First-principles data

r²SCAN gives the In₂AsP(110)–HfNi₂Ga interface an interface energy of 0.11 J/m². r²SCAN predicts that the CdZnTe₂(001)–TaN interface has an interface energy of 0.86 J/m². r²SCAN gives the F-terminated diamond(001)–ScAg₄ interface an interface energy of -2.78 J/m². r²SCAN gives NbN on CdZnTe2(001) an interface energy of 0.99 J/m². r²SCAN gives the ZnO(0001̄)–Co interface an interface energy of 1.90 J/m². r²SCAN gives the InGaP₂(001)–Zn interface an interface energy of 0.31 J/m². r²SCAN predicts that the Ga₂AsSb(110)–MoN interface has an interface energy of -0.07 J/m². r²SCAN gives the GaN(0001)–ErBi interface an interface energy of 0.43 J/m². r²SCAN predicts that LaGe on InGaP2(001) has an interface energy of -0.64 J/m². r²SCAN gives the AlAs(001)–MoN interface an interface energy of -0.50 J/m².